Calculated properties

A Si dangling bond (backed by three Si, a centre of the Pb family) near the interface of SiO2 on Si(110) (0.7 Å into the Si from interface 2, total charge 0, reaction: Si• + HF → Si-F + H) was studied in LC-ωPBE (remark: one path at one site in one model; the released atom ends up bonded, not free; an end point may not be fully relaxed; the path dips below its start; not checked against measurements), where its energy change of the reaction (products minus reactants) equals -0.28 eV.
The reaction Si-Si + HF → Si-F + H-Si of one molecule with one Si-Si bond in amorphous Si₄₀C₄₄H₆₀ (SiC:H, [H] = 42 at.%) (mean over 3 typical bonds) was studied in r2SCAN on r2SCAN+rVV10 geometries (remark: the same calculation in r2SCAN+rVV10 missed its lab check on reaction energies; the glass is a bond-switching model; many such bonds gave no path; at some sites the attacked bond doesn't fully break), where its energy of the product minus that of the free molecule plus the empty glass equals -0.02 eV.
(2,4-dimethylpentadienyl)(ethylcyclopentadienyl)ruthenium adsorbed on a full inhibitor layer of butanethiol (bound by BuSH → C4H9S* + ½ H2; 5.6 per nm²) on bare TiN(100) (1.78 nm² cell, gas at 10 Pa) was studied in transition-state theory on optB88-vdW//r2SCAN+rVV10 (remark: not checked against measurements; the reference layer relaxed to a lower form; with estimated vibrations), where its log10 of the equilibrium fractional coverage by the intact molecule at 250 °C, ignoring reactions equals -9.9.
SiH3N(CH3)2 adsorbed on Ni/Si-terminated NiSi(111) precovered with 1.7 CH2CHCH2 per nm² (1.16 nm² cell) was studied in rev-vdW-DF2 (remark: an adsorbed state may be short-lived), where its net charge of the adsorbed species by Bader analysis equals -0.30 e, its change in surface work function after adsorption equals -0.40 eV and its largest harmonic frequency of the adsorbed species equals 3026 1/cm.
Within r2SCAN+rVV10, AlMe2Cl adsorbed on Mo(110), with half a layer of O in threefold hollows (2×1) (coverage 0.89 per nm², intact) (remark: at best metastable, as a reacted form is lower in r2SCAN+rVV10) is found to have a net charge of the adsorbed species by Bader partitioning of 0.20 e and a Φ(with adsorbate) − Φ(without adsorbate) of -0.22 eV.
Within ωB97M-V//ωB97X-D3(BJ), the reaction PtI₂⁺(g) → PtI(g) + I⁺(g) (remark: not checked against measurements; unsure, as CCSD(T) disagrees; includes a large, rough spin-orbit shift; the ion may have a lower form) is found to have a 0 K dissociation energy of 3.20 eV.
Within r2SCAN ΔSCF on r2SCAN+rVV10 geometries, an N atom (in H8NSi3; bonded to 3 Si) of reacted trisilylamine (split into H8NSi3 (on Ge) and H (on Ge)) on clean Ge(100)-p(2×2) with buckled dimers (coverage 0.78 per nm²) (remark: not checked against measurements; other products may be lower) is found to have a N 1s XPS peak shift in binding energy, referenced to N with 3 bonded Si neighbours in SiH₃(NSi₂H₆) vapour of -0.87 eV, an initial-state contribution to the N 1s core-level shift relative to N bonded to 3 Si in gas-phase SiH₃(NSi₂H₆) of 1.00 eV and a final-state effect on the N 1s core-electron binding energy shift from N bonded to 3 Si in gaseous SiH₃(NSi₂H₆) of -1.87 eV.
Within r2SCAN with HSE06 band edges, interstitial Ti in GaAl7N8 (Cm) (an ordered alloy) (remark: a lower state may be missing) is found to have a max. stable charge state q of 4 e and a lowest stable net charge of -2 e.
the reaction of F⁻ with the GeH(GeH₃)₂–H cluster model of Ge that breaks the Ge–H bond in water (4 further explicit waters, etchant at 1 mol/L, direct path with no adduct) was studied in ωB97M-V/SMD//B3LYP-D4 (remark: this method missed its lab check; ωB97M-V's barriers for Ge and SiGe are far above those from measured etch rates), where its ΔE‡_elec(gas) contribution to ΔG‡ (25 °C) equals 76.0 kJ mol⁻¹, its solvation contribution to the Gibbs free energy of activation (implicit solvent, 25 °C) equals 45.7 kJ mol⁻¹, its ΔZPE term of the free-energy barrier ΔG‡ at 25 °C equals -4.4 kJ mol⁻¹, its thermal enthalpy contribution to ΔG‡ at 25 °C equals 0.3 kJ mol⁻¹ and its activation entropy term −TΔS‡ at 25 °C equals 53.3 kJ mol⁻¹.
Within RPBE//rev-vdW-DF2, AlI* → Al* + I* on Al₃Sc(111) (Al/Sc termination) (remark: this method puts whole depositions too far uphill) is found to have a reaction energy at infinite separation of the adsorbed species of 0.08 eV.
An O atom (bonded to 1 In and 2 Ga; 2.73 Å from the defect) at an O vacancy holding one H (charge -1; as H on metal; the missing O was bonded to 1 In, 2 Ga and 1 Zn; nearest metals Zn at 1.8 Å, Ga at 2.2 Å, Ga at 2.4 Å, In at 2.5 Å and Ga at 2.9 Å) in glassy InGaZnO₄ was studied in r²SCAN (remark: not checked against measurements; a learned potential made the glass; it may ionize in a larger cell; metals trap two of the electrons, and in HSE06 such forms are almost never as stable as charge +1; includes a lasting rearrangement of the glass; without the cell's charged background, about 0.2 eV higher per unit of positive charge; with the core hole its sign may differ), where its O 1s binding energy shift without final-state effects, relative to the O average in the defect-free film equals 0.24 eV and its initial-state contribution to the O 1s binding energy shift, referenced to the same atom with no defect present equals 0.01 eV.
Within PBEsol (partly with r2SCAN force constants) + T-matrix and Boltzmann transport, Ce on a lattice site in C (No. 227) (charge +2, no free-carrier scattering, 1e20 defects/cm³, 300 K, relaxation-time approximation) (remark: the same calculation in r2SCAN missed its lab check on dopants that give free carriers; from a small supercell, whose images affect the defect strongly) is found to have a frequency up to which the spectral thermal conductivity integrates to 50% of κ_lat of 12 THz and a Λ_ph at 50% cumulative κ_ph of 110 nm.
Within transition-state theory on rev-vdW-DF2//r2SCAN+rVV10, the reaction N-H* + Hf(NMe2)4 → N-Hf(NMe2)3* + HNMe2 (Hf(NMe2)4 = tetrakis(dimethylamido)hafnium) at a full inhibitor layer of methanesulfonic acid (bound by MeSO3H + NH2* → CH3SO3* + NH3; 3.4 per nm²), less one molecule per cell, on amorphous Si₃N₄ with surface densities of 4.3 NH₂ and 4.3 NH per nm² (1.16 nm² cell, gas at 10 Pa) (remark: not checked against measurements; its edge-sharing tetrahedra may be unusually reactive; one patch of a glass that a learned potential made; the slab has a lower form; with estimated vibrations) is found to have an Arrhenius activation energy referenced to the adsorbed state at 250 °C of 1.45 eV, a log10 of the forward rate constant from the adsorbed state (s⁻¹) at 250 °C of -0.8, a lg(k_rev/s⁻¹), T = 250 °C of 9.3 and a log10 of the reactive sticking coefficient at 250 °C of -18.3.
the gas-phase ligand exchange Pt(MeCp)(CH3)3 + SiH2I2 → Pt(MeCp)(CH3)2I + SiH2ICH3 was studied in ωB97X-D3(BJ), where its ΔS_r(T = 298 K, P = 1 bar) equals -9.3 J/(mol K) and its zero-point energy correction to the reaction enthalpy equals 1.8 kJ mol⁻¹.
Within ωB97M-V/SMD//B3LYP-D4, Si-Ge bond oxidation in an aqueous medium with HO₂⁻ as the oxidant (SiGe represented by a SiH(GeH₃)₂-GeH₃ cluster) (3 further explicit waters, etchant at 1 mol/L, multistep oxidation) (remark: this method missed its lab check; the change with temperature is unreliable; ωB97M-V's barriers for Ge and SiGe are far above those from measured etch rates) is found to have a Gibbs free energy of activation ΔG‡ at 80 °C for the greatest climb from the reactants or any previously reached minimum of 72.3 kJ mol⁻¹ and a log10 of the pseudo-first-order Eyring rate constant per bond in s⁻¹ at 80 °C and 1 mol/L etchant of 2.2.
an In vacancy with added H near the interface of amorphous HfO2 on amorphous In2O3 (3.0 Å into the amorphous In2O3 from interface 1) was studied in HSE (remark: one site in one model; the glass itself may hold the carrier; includes a wider rearrangement of the stack; this method missed its lab check), where its thermodynamic transition level ε(+4/-1) relative to the valence band maximum of amorphous In₂O₃ equals 1.07 eV and its thermodynamic transition level ε(-1/-2) relative to the valence band maximum of amorphous In₂O₃ equals 1.26 eV.
Rh_Ru at a basal <a>-type edge dislocation in Ru (No. 194) (Burgers vector 1/3⟨11-20⟩, line along ⟨1-100⟩, glide plane (0001), one defect per 9.3 Å of line) was studied in GGA-PBEsol, where its distance between Rh and its closest neighboring atom at the core equals 2.58 Å, its Löwdin atomic charge of Rh at the dislocation core equals 0.15 e, its separation between the most favourable binding site and the centre of the dislocation core equals 2.3 Å and its excess Voronoi cell volume at its preferred segregation site in the solute-free core equals 11.2 %.
Within r2SCAN+rVV10//rev-vdW-DF2, the surface reaction CHNH(a) → HCN(a) + H(a) on the N termination of ε-TaN(101̄1) (remark: not checked against measurements) is found to have a reaction energy at infinite separation of the adsorbed species of -0.49 eV.
three-coordinated Si bonded to one Ge, one O and one Si near the interface of HfO₂/SiO₂ on Si₀.₇₅Ge₀.₂₅(001) biaxially strained to Si (0.6 Å into the Si0.75Ge0.25 from interface 1, the upper (001) face of Si0.75Ge0.25 against SiO2, total charge -1, reaction: Si-H + H in a bond of the channel → bare Si + H2) was studied in HSE06 + transition-state theory with a kT/h prefactor (remark: one path at one site in one model; the bonds that change differ from those named; an end point may not be fully relaxed; more than one step, with one saddle converged; this method missed its lab check), where its log10(k_reverse [s⁻¹]) at 125 °C, incl. ZPE equals -1.7 and its log10(k_reverse [s⁻¹]) at 400 °C, incl. ZPE equals 4.5.
Within GGA-PBEsol, the band of the twist of GeH2 bonded to Ge and Si (one mode per cell) at the reacting site after the step Ge2H6(g) → Ge2H5* + H* (at neighbouring atoms of two dimers in one row (bare Si and bare Si)) on clean (2 × 1) Si(001) surface (2.4 nm² cell) (remark: the product may have lower forms) is found to have a band position (harmonic approximation) of 585 1/cm.
Within ωB97M-V//ωB97X-D3(BJ), the gas-phase dissociation IrMe3⁺ → IrMe2⁺ + CH3 (remark: not checked against measurements; includes a large, rough spin-orbit shift) is found to have a 0 K dissociation energy of 2.99 eV.
Within r2SCAN+rVV10, substrate-free 1L 2H-WSe₂ containing an intralayer Pd interstitial (remark: the same atoms are lower as another defect; not checked against measurements) is found to have a ΔH_f(q = 0) vs fcc Pd of 5.42 eV.
Within HSE, a C monovacancy in 4H-SiC (No. 186) (4H polytype, charge -1, spin 1/2, on the quasi-cubic site of C, about Cs symmetry, nucleus: C with 4 Si at 1.86 to 1.89 Å, 1.88 Å from the atom with the most spin, mean of 2 alike) is found to have an isotropic HFCC for ¹³C of 5.96 MHz, a b(¹³C) (where A∥ = a + 2b) of 1.75 MHz, a Voronoi spin population of the atom of 0.015 electrons, a s-orbital spin population in the atom's PAW sphere of 0.001 electrons and a PAW-sphere p spin population of the atom of 0.006 electrons.
LuPtIn (P-62m) (r2SCAN structure) was studied in LAK, where its resistivity–mean free path product for transport along a, constant-λ approximation equals 21.5 ×10⁻¹⁶ Ω m², its resistivity–mean free path product for transport along c, constant-λ approximation equals 9.12 ×10⁻¹⁶ Ω m² and its ρλ product (constant mean free path, from the direction-averaged conductivity) equals 14.8 ×10⁻¹⁶ Ω m².
The reaction SiH2Cl2(g) → SiH2Cl* + Cl* (dissociative adsorption) at the two atoms of one dimer (bare Si and bare Si) on H-covered silicon (001) surface with 2×1 periodicity, apart from the reaction site, containing one subsurface Sn atom just under the reaction site (2.36 nm² cell) was studied in r2SCAN+rVV10 (remark: this method missed its lab check on barriers), where its activation barrier from the adsorbed state equals 0.06 eV, its apparent barrier referenced to separated reactants equals -0.34 eV, its reverse barrier equals 2.02 eV and its overall barrier height, largest energy difference between any state and a later, higher one equals 0.06 eV.
Within r2SCAN+rVV10, a single Cu adatom on Cu(111) with 25% of the surface-layer atoms replaced by Mg (remark: not checked against measurements; the added element's arrangement is assumed) is found to have a lowest hopping diffusion barrier of 0.679 eV and an E_a (exchange mechanism, adatom with surface atom) of 0.918 eV.
polar orthorhombic (Pca21) ZrO2 with Mg on 9.38% of the cation sites and compensating vacancies on 4.69% of the O sites (stress-free, one quasi-random Zr29Mg3O61 cell, lowest unconstrained path found for polarization reversal in 32 formula units) was studied in GGA-PBEsol (remark: not checked against measurements; a more distorted form of the stress-free polar phase is lower; its saddle is one of uniform reversal), where its ferroelectric switching barrier equals 13.7 meV per formula unit.
Within LAK on r2SCAN geometries, a Ga atom (bonded to 5 O at 1.86 to 2.07 Å) in amorphous 1:3:2 indium-gallium-zinc oxide (defect-free, quenched sample 5) (remark: such values missed their lab check; a learned potential made the glass) is found to have a nuclear quadrupole coupling constant C_Q of ⁷¹Ga of 12.5 MHz.
the second transition state in the aqueous oxidation of the Ge-Sn bond of Ge(OH)3-SnH3 (a cluster model of GeSn) by H2O2 (3 further explicit waters, etchant at 1 mol/L, multistep oxidation; at this point: Sn-O forms, Ge-Sn breaks, O-O breaks and 2 H transfers) was studied in B3LYP-D4/C-PCM, where its Ge-Sn bond distance (bond to the leaving group) equals 2.771 Å and its imaginary frequency magnitude equals 468 1/cm.
Within ωB97M-V/SMD//B3LYP-D4, the aqueous cleavage of the Si-O bond of Si(OCH3)2(CH2OC(O)(C(CH3)(=CH2)))-OCH3 by acid hydrolysis with H3O⁺ (3 further explicit waters, etchant at 1 mol/L, associative path) (remark: this method missed its lab check; probably too high, as the hydronium must stay beside the bond) is found to have a ΔE‡_elec(gas) contribution to ΔG‡ (25 °C) of -66.3 kJ mol⁻¹, a solvation contribution to the Gibbs free energy of activation (implicit solvent, 25 °C) of 63.8 kJ mol⁻¹, a ΔZPE term of the free-energy barrier ΔG‡ at 25 °C of 6.4 kJ mol⁻¹, a thermal enthalpy contribution to ΔG‡ at 25 °C of -2.5 kJ mol⁻¹ and an activation entropy term −TΔS‡ at 25 °C of 61.9 kJ mol⁻¹.
Within r²SCAN, O at the Σ9 (221)[1-10] symmetric tilt grain boundary in fcc Ir (substituting for Ir 0.8 Å from the boundary plane, one solute atom per 0.89 nm²) (remark: this method missed its lab check; the solute relaxes over 1 Å off that site) is found to have a dopant or impurity segregation energy, bulk Ir substitutional site as zero (negative if trapped) of -0.68 eV.
SiO* on Si-terminated t-MoSi₂(112) was studied in detailed balance with unit sticking on optB88-vdW//rev-vdW-DF2 (remark: the same calculation in rev-vdW-DF2 missed its lab check on binding energies; the surface itself rearranges), where its log10 of the thermal desorption rate constant k_des in s⁻¹ at 200 °C equals -7.7, its log10 of the thermal desorption rate constant k_des in s⁻¹ at 300 °C equals -3.5 and its log10 of the thermal desorption rate constant k_des in s⁻¹ at 400 °C equals -0.6.